Simulation summary

* Sc₂MnFe₃ intermetallic (P6₃/mmc): DFT-r2SCAN interband ε2 (3 eV) 15, interband ε2 (5 eV) 7.7
* MoNi₂Pd intermetallic (P4/mmm): DFT-r2SCAN interband ε2 (0.5 eV) 91, interband ε2 (0.75 eV) 79, interband ε2 (1 eV) 64, interband ε2 (1.25 eV) 41, interband ε2 (1.5 eV) 34, interband ε2 (2 eV) 29
* Ti₃NbPd₂ intermetallic (P4/mmm): DFT-r2SCAN interband ε2 (3 eV) 15, interband ε2 (5 eV) 10
* TiTaNiPt intermetallic (P4mm): DFT-r2SCAN interband ε2 (3 eV) 17, interband ε2 (5 eV) 12
* Pt₃Cu₂Ga intermetallic (Cmmm): DFT-r2SCAN interband ε2 (0.5 eV) 39, interband ε2 (0.75 eV) 21, interband ε2 (1 eV) 22, interband ε2 (1.25 eV) 19, interband ε2 (1.5 eV) 18, interband ε2 (2 eV) 18
* Ta₅Mn₄Rh intermetallic (P4/mmm): DFT-r2SCAN interband ε2 (3 eV) 27, interband ε2 (5 eV) 15
* MgZr intermetallic (P4/nmm): DFT-r2SCAN interband ε2 (3 eV) 16, interband ε2 (5 eV) 4.8
* Pd₅Au₅Zn₂ intermetallic (C2/m): DFT-r2SCAN interband ε2 (3 eV) 9.8, interband ε2 (5 eV) 5.5
* barium rhodium palladium germanide (Ba₂RhPdGe) (P4/nmm): DFT-r2SCAN interband ε2 (3 eV) 10, interband ε2 (5 eV) 4.6
* Ca₂Mg₂Pd₁₅ intermetallic (R-3m): DFT-r2SCAN interband ε2 (3 eV) 11, interband ε2 (5 eV) 4.6
* ScZrPtGa intermetallic (Amm2): DFT-r2SCAN interband ε2 (3 eV) 12, interband ε2 (5 eV) 8.9
* Pt₅InSn intermetallic (P4/mmm): DFT-r2SCAN interband ε2 (3 eV) 11, interband ε2 (5 eV) 6.7
* TiAuZn₄ intermetallic (P6/mmm): DFT-r2SCAN interband ε2 (0.5 eV) 73, interband ε2 (0.75 eV) 37, interband ε2 (1 eV) 29, interband ε2 (1.25 eV) 28, interband ε2 (1.5 eV) 23, interband ε2 (2 eV) 13
* BaMg₄Au₄ intermetallic (P4₂/nmc): DFT-r2SCAN interband ε2 (0.5 eV) 96, interband ε2 (0.75 eV) 59, interband ε2 (1 eV) 39, interband ε2 (1.25 eV) 27, interband ε2 (1.5 eV) 23, interband ε2 (2 eV) 13
* scandium nickel silicide (Sc₂Ni₆Si) (C2/m): DFT-r2SCAN interband ε2 (0.5 eV) 82, interband ε2 (0.75 eV) 64, interband ε2 (1 eV) 46, interband ε2 (1.25 eV) 36, interband ε2 (1.5 eV) 32, interband ε2 (2 eV) 21
* Mg3PdAu (Cmcm): DFT-r2SCAN interband ε2 (0.5 eV) 103, interband ε2 (0.75 eV) 64, interband ε2 (1 eV) 28, interband ε2 (1.25 eV) 16, interband ε2 (1.5 eV) 11, interband ε2 (2 eV) 12